Computed values

Mo solute at the fcc Ir Σ5 (001) twist boundary, 1.35 solute atoms/nm² by DFT (PBEsol) (remark: the same calculation in r2SCAN missed its lab check) → solute segregation energy from its most stable site in bulk Ir to the most favourable segregation site (negative for exothermic segregation) -0.19 eV